DFT results

(2,4-dimethylpentadienyl)(ethylcyclopentadienyl)ruthenium adsorbed on amorphous Si2N2O with 1.7 NH2, 3.4 OH and 3.4 NH per nm², coverage 0.85 per nm², intact by r²SCAN+rVV10 (remark: one small patch, and a learned potential made the glass; the surface is metastable, as it has a lower form) → shortest nonbonded Ru···H distance between adsorbate Ru and surface H 2.98 Å, largest Δd(Ru-C) on adsorption 0.016 Å
monoclinic zirconia, Cl_O–Va_O complex, charge -2, spin 1/2, on the O site with 4 Zr at a mean 2.21 Å and the O site with 3 Zr at a mean 2.09 Å, about C1 symmetry, nucleus: Zr with 7 O at 2.05 to 2.40 Å, 5.65 Å from the atom with the most spin by r²SCAN on HSE06 geometries (remark: hardly checked against measurements for such a metal; the orbital term is left out, and may be large; the isotropic part lacks core polarization; in a test radical the isotropic part was over 25% off the all-electron value) → ⁹¹Zr anisotropic hyperfine coupling constant b (A∥ = a + 2b) 0.68 MHz
clean Mo(110), surface Mo atom (bonded to 10 Mo, and to N of the adsorbate; 0.1 Å above the adsorbate-free surface's top heavy atom; one of 3 alike) beside the adsorbed product of the step NMe2* → NMe* + CH3* (earlier: NMe2 is adsorbed alone), coverage 0.89 per nm² by RPBE ΔSCF on r²SCAN+rVV10 geometries (remark: its lab check passed, but had no case like this; the product may have lower forms) → binding energy Eb of the molybdenum 3d5/2 level with respect to the Fermi energy after calibration to one experimental line 227.84 eV, Mo 3d5/2 chemical shift referenced to the substrate's own Mo 3d5/2 line -0.06 eV
Al3 N4 Y1 (Cm, No. 8), point defect Cu_Y, an ordered alloy by HSE06 hybrid DFT → shortest Cu–N bond length, q = -1 1.93 Å, off-center distance of the Cu dopant, charge state -1 0.09 Å, shortest Cu–N bond length, q = -2 2.07 Å, off-center distance of the Cu dopant, charge state -2 0.12 Å
yttrium–oxygen bond rupture by H2O2 in water, with the oxygen–oxygen bond preserved, for the Y(OH)2(H2O)–OSi(OH)3 cluster representing yttrium silicate, 3 further explicit waters, etchant at 1 mol/L, an alternative to the lowest path found, a path on which the metal first binds the new group by r²SCAN-D4/SMD//B3LYP-D4 (remark: this method missed its lab check; the metal has fewer neighbors than in many solids, so may react far more easily than its film; the metal may hold too few waters; ωB97M-V's barriers on metals are below measured ones; forms with a further bridge, which can be much lower, were left out) → Gibbs free energy of activation ΔG‡ at 25 °C for the greatest climb from the reactants or any previously reached minimum 53.4 kJ mol⁻¹
Al(CH3CH(CH2)CH3)2(N(CH3)2) adsorbed on Al-terminated Al3Ta(110) by rev-vdW-DF2 → adsorbate Al–N bond length 2.02 Å, longest intra-adsorbate C-N bond length 1.48 Å
bond scission of adsorbed CCH2CH2CCCH2CHC that gives CCH2CH2CCCHCHC* and H* on ruthenium (0001) by harmonic transition-state theory on r²SCAN+rVV10//rev-vdW-DF2 (remark: the same calculation in rev-vdW-DF2 missed its lab check on barriers) → log₁₀ of the forward rate constant kf (s⁻¹) at 200 °C 7.8, log₁₀ of the forward rate constant kf (s⁻¹) at 300 °C 8.8, log₁₀ of the forward rate constant kf (s⁻¹) at 400 °C 9.5, base-10 logarithm of the per-site reverse rate constant in s⁻¹ at 300 °C and unit coverages 5.5
(0001)-oriented α-Al2O3 with its surface hydroxylated to 15.3 bridging OH per nm², Si atom (in C2H7OSi; bonded to O and 2 C, and to O of the surface) of the adsorbed product of the step O-SiMe2(NMe2)* + H2O → O-SiMe2(OH)* + HNMe2 (earlier: SiMe2(NMe2)2 binds at O-H and loses NMe2 as HNMe2), coverage 0.73 per nm² by PBEsol ΔSCF on r²SCAN+rVV10 geometries (remark: its lab check passed, but had no case like this; the product may have lower forms) → Si 2p3/2 BE (vs. E_vac of the adsorbate-free surface, one-point calibration to experiment) 105.36 eV
an isolated pair of neutral Na and Xe atoms, lowest electronic state found, spin-unrestricted by scalar-relativistic r²SCAN (remark: the basis may hold a barely bound electron too tightly) → expectation value of the total spin-squared operator S² at r = 0.35 Å 0.75
trifluoroacetylacetone (enol) adsorbed on hydroxylated monoclinic HfO2(-111), with 2.3 terminal OH and 2.3 bridging OH per nm², coverage 0.76 per nm², reacted: split into C5H4O2F3 (on Hf) and H (on O), 1 O-H bond opened by ωB97M-V//r²SCAN+rVV10 (remark: not checked against measurements; other products may be lower) → reactive chemisorption energy, gas-phase reference (negative = exothermic) -2.23 eV
SiGe (F-43m) with Sn on 6.25% of the Si sites (1.5×10²¹ cm⁻³), ordered alloy, periodic array of neutral dopants, at the undoped r2SCAN lattice, no spin-orbit coupling by LAK on r²SCAN geometries (remark: not checked against measurements) → host-band free-carrier count per dopant 0.00
gas-phase dissociative ionization e⁻ + In(NMe2) → In + NMe2⁺ + 2 e⁻ by PBE0-D3(BJ)//ωB97X-D3(BJ) (remark: not checked against measurements; a ground state's spin is unsure; the ion is taken intact, though it has a lower isomer) → thermochemical threshold at 0 K 11.04 eV